Computed values

zincblende MgSe, (110) slab, 4.2-Å-thick slab; GGA-PBEsol; ionization energy 6.47 eV
In₂GaSb₃ (I4̄m2), (100) slab, 9.2-Å-thick slab; GGA-PBE; surface energy per unit area 0.37 J m⁻²
D022 VAl₃, (100) slab, 3.8-Å-thick slab; GGA-PBE; workfunction 4.38 eV
B2CSe (R3m); rev-vdW-DF2; cell volume per atom 11.2 Å³ per atom